DFT results

With revTPSS, we obtain for wurtzite BeO (P63mc) an aggregate shear modulus of 155 GPa, an effective isotropic Young modulus Y of 374 GPa, a Poisson's ratio of a randomly oriented polycrystal of 0.207, an elastic stiffness coefficient c11 of 433 GPa, an elastic stiffness coefficient c12 of 118 GPa and an elastic stiffness coefficient c13 of 84.9 GPa. Experimentally, it has a shear modulus of 165.33 GPa (wurtzite, 298 K, Hill average of single-crystal elastic constants, ultrasonic pulse), a Young's modulus of 310 GPa (ceramic, 98% BeO), a Poisson's ratio of 0.26 (ceramic), a C11 of 470 GPa (bromellite), a C12 of 126.5 GPa (wurtzite, single crystal, 298 K, adiabatic) and a C13 of 88 GPa (bromellite). Calculations on RbAg2SbS4 (P3221) with HSE06, corrected for spin-orbit coupling yield a computed band gap of 1.83 eV.